Calculated properties

Compound, Symmetry, Case, Theory, Result
titanium arsenide (TiAs), #187, "-3% biaxial strain parallel to (0001), zero out-of-plane strain", MACE-MPA-0 (machine-learned potential), lowest optical phonon at the zone centre (negative if imaginary) 246.9 cm⁻¹
Ge7C, #38, ε_biax = +1.6% in the (001) plane, SOGGA, calculated band gap 0.0 eV